Formula & Space group & Case & Functional & Remark & Result \\
\hline
boron arsenide & #216 & substitutional Au on the B site at the B-core 30° Shockley partial, Burgers vector 1/6⟨112⟩, line along ⟨110⟩, glide plane (111), core structure: glide set, with its core atoms paired along the line, one defect per 13.5 Å of line & r²SCAN & this method missed its lab check in Si & defect–dislocation interaction energy, attraction counted as positive, Fermi energy 0.11 eV above the valence band edge 1.99 eV; defect–dislocation interaction energy, attraction counted as positive, Fermi energy 0.7 eV above the valence band edge 1.82 eV \\
SiC & P63mc & Si on C's site at the C core of the basal 90° Shockley partial, 4H polytype, Burgers vector 1/3⟨1-100⟩, line along ⟨11-20⟩, glide plane (0001), core structure: glide set, with the single-period reconstruction, one defect per 12.3 Å of line & r²SCAN & this method missed its lab check in Si; the clean core has a lower form, which was corrected for & defect–dislocation interaction energy, attraction counted as positive, Fermi energy 0.51 eV above the valence band edge 2.52 eV; defect–dislocation interaction energy, attraction counted as positive, Fermi energy 2.07 eV above the valence band edge 3.01 eV \\
germanium & #227 & Co on an interstitial site at the Shockley partial with a 90° angle between Burgers vector and dislocation line, Burgers vector 1/6⟨112⟩, line along ⟨110⟩, glide plane (111), core structure: glide set, with the double-period reconstruction, one defect per 16.1 Å of line & HSE06 on r2SCAN geometries & the same calculation in r2SCAN missed its lab check in Si; an electronic state is unsure & defect–dislocation interaction energy, attraction counted as positive, Fermi energy 0.04 eV above the valence band edge 0.14 eV; defect–dislocation interaction energy, attraction counted as positive, Fermi energy 0.61 eV above the valence band edge 0.73 eV \\
aluminum nitride & #186 & Ti substituting for Al at a c-type threading screw dislocation (TSD), [0001] Burgers vector, [0001] line, energetically preferred core among those found, defect–defect distance along the line 10.0 Å & dielectric-dependent r2SCAN hybrid on r2SCAN geometries & the same calculation in r2SCAN missed its lab check in Si & E_b to the dislocation (E_b > 0 attractive), E_F at midgap, q_core = 0, q_bulk = +1 1.49 eV \\
InP & F-43m & Mn on In's site at the In core of the perfect 60° dislocation, Burgers vector 1/2⟨110⟩, line along ⟨110⟩, glide plane (111), core structure: glide set, with a 5/7 ring and a single period, one defect per 16.7 Å of line & dielectric-dependent r2SCAN hybrid on r2SCAN geometries & the same calculation in r2SCAN missed its lab check in Si; includes the potential of a charged line, which depends on the cell & defect–dislocation binding energy for q = -1, positive for attraction 0.31 eV \\
GaAs & F-43m & interstitial F at the As core of the perfect 60° dislocation, Burgers vector 1/2⟨110⟩, line along ⟨110⟩, glide plane (111), core structure: glide set, with a 5/7 ring and a single period, one defect per 16.0 Å of line & HSE06 on r2SCAN geometries & the same calculation in r2SCAN missed its lab check in Si; includes the potential of a charged line, which depends on the cell & defect–dislocation interaction energy, attraction counted as positive, Fermi energy 0.17 eV above the valence band edge 1.74 eV; defect–dislocation interaction energy, attraction counted as positive, Fermi energy 1.08 eV above the valence band edge 0.49 eV \\
Si & Fd-3m & interstitial Ar at the perfect 60° dislocation, Burgers vector 1/2⟨110⟩, line along ⟨110⟩, glide plane (111), core structure: glide set, with a 5/7 ring and its core atoms paired along the line, one defect per 15.4 Å of line & dielectric-dependent r2SCAN hybrid on r2SCAN geometries & the same calculation in r2SCAN missed its lab check & defect–dislocation binding energy for q = 0, positive for attraction 4.94 eV \\
aluminum arsenide & #216 & substitutional As on the Al site at the Al-core 30° Shockley partial, Burgers vector 1/6⟨112⟩, line along ⟨110⟩, glide plane (111), core structure: glide set, with its core atoms paired along the line, one defect per 16.1 Å of line & HSE06 on r2SCAN geometries & the same calculation in r2SCAN missed its lab check in Si; includes the potential of a charged line, which depends on the cell & E_b to the dislocation (E_b > 0 attractive), E_F at midgap, q_core = +2, q_bulk = +1 1.82 eV; defect–dislocation binding energy for q = +2, positive for attraction 2.17 eV; defect–dislocation binding energy for q = +1, positive for attraction 1.70 eV \\
gallium phosphide & #216 & V_Ga at the P core of the Lomer edge dislocation, Burgers vector 1/2⟨110⟩, line along ⟨110⟩, glide plane (001), core structure: 5/7 ring, one defect per 15.4 Å of line & HSE06 on r2SCAN geometries & the same calculation in r2SCAN missed its lab check in Si; may be much too strong, as the cell's other dislocations add to the shear; includes the potential of a charged line, which depends on the cell; the crystal between the cell's cores is strongly sheared & defect–dislocation interaction energy, attraction counted as positive, Fermi energy 0.37 eV above the valence band edge 1.29 eV; defect–dislocation interaction energy, attraction counted as positive, Fermi energy 1.59 eV above the valence band edge 2.22 eV \\